Simulation summary

With PBEsol, we obtain for HfGeTiSiO$_{8}$ (space group #119) an average volume per atom of 10.9 Å3/atom.